Q: What does r2SCAN meta-GGA give for Gd5Rh3 (P63/mcm)?
A: The EFG V_zz (Rh) is -7.62 ×10²¹ V/m² and the asymmetry parameter of the electric field gradient at Rh is 0.32.